Calculated properties

* GdCoIr₂B₂ (P6/mmm, hexagonal): r2SCAN bulk modulus K 241 GPa
* EuTl₃ (Pm-3m, cubic): r2SCAN bulk modulus K 37 GPa
* LuSbTe (P4/nmm): r2SCAN+rVV10 bulk modulus K 70 GPa
* KSmS₂ (R-3m, rhombohedral): r2SCAN+rVV10 bulk modulus K 47 GPa